compound; system; functional; remark; result
bare Cu(111); "reaction Ru(C6H6)(chd) → C12H13Ru* + H* (by C-H scission; Ru(C6H6)(chd) = (benzene)(1,3-cyclohexadiene)ruthenium), 0.88 nm² cell"; optB88-vdW//r2SCAN+rVV10; not checked against measurements; reaction energy to the adsorbed products relative to the separated reactants (annealed surface) -0.52 eV
TiN(111) with a full layer of O in the places of the next N, and H on one O in three, carrying the product of O-H* + WF6 → O-WF5* + HF; reaction WF5* + H2 → WHF4* + HF, 0.93 nm² of surface per supercell; r2SCAN+rVV10; -; "Bader net atomic charge of the reacting W at the saddle point 2.93 e; Bader net atomic charge of the reacting F at the saddle point -0.66 e"
amorphous HfO2 surface bearing 6.7 OH groups per nm²; "reaction [CH3S]* + HfCl4 → Cl* + [CH3S]HfCl3 at a full inhibitor layer of methanethiol (bound by MeSH + OH* → CH3S* + H2O; 3.3 per nm²), less one molecule per cell,, 1.19 nm² of surface per supercell"; r2SCAN+rVV10; "not checked against measurements; from a constrained structure, not a true saddle; one patch of a glass that a learned potential made; the true top may be higher"; saddle-point energy relative to the isolated reactants -0.88 eV
amorphous SiO2 surface bearing 4.1 OH groups per nm²; bis(N,N'-diisopropylacetamidinato)manganese adsorbed, at a gas pressure of 10 Pa, in a 1.45 nm² simulation cell; transition-state theory on optB88-vdW//r2SCAN+rVV10; "not checked against measurements; one patch of a glass that a learned potential made; the slab has a lower form"; log10 θ_eq of the intact molecule at 250 °C, neglecting reactions 0.0
(2×1)-O/W(110) with 1/2 ML of O at 3-fold sites; "reaction MoO2Cl2 → MoO2Cl* + Cl* at a full inhibitor layer of (dimethylamino)trimethylsilane (bound by SiMe3(NMe2) → SiC3H9* + C2H6N*; 1.2 per nm²), less one molecule per cell,, 1.70 nm² of surface per supercell"; r2SCAN+rVV10; "not checked against measurements; from a constrained structure, not a true saddle"; "saddle-point energy relative to the isolated reactants -2.44 eV; ΔE_TS = E_TS(with inhibitor) − E_TS(without inhibitor), best site on each surface -0.18 eV"
clean Ru(0001); "reaction HfCl4 → HfCl3* + Cl* at a full inhibitor layer of 1-hexene (bound by BuCHCH2 → C6H11* + ½ H2; 4.4 per nm²), less one molecule per cell,, 1.57 nm² of surface per supercell"; r2SCAN+rVV10; the inhibitors move aside, over an unknown barrier; "Bader net atomic charge of the reacting Ru at the saddle point 0.21 e; Bader net atomic charge of the reacting Hf at the saddle point 2.23 e; Bader net atomic charge of the reacting Cl at the saddle point -0.53 e"
amorphous Si3N4 film surface with NH2 and NH site densities of 4.3 and 4.3 nm⁻², respectively; "reaction Mo(CO)6 → Mo(CO)5* + CO at a full inhibitor layer of octylphosphonic acid (bound by OctPO3H2 + NH2* → PC8H18O3* + NH3; 4.3 per nm²), less one molecule per cell,, at a gas pressure of 10 Pa, in a 1.16 nm² simulation cell"; transition-state theory on optB88-vdW//r2SCAN+rVV10; "not checked against measurements; a structure isn't fully relaxed; from a constrained structure, not a true saddle; its edge-sharing tetrahedra may be unusually reactive; one patch of a glass that a learned potential made; the reference layer relaxed to a lower form; the slab has a lower form; with estimated vibrations"; base-10 logarithm of the unimolecular rate constant from the adsorbed state in s⁻¹ at 250 °C -45.8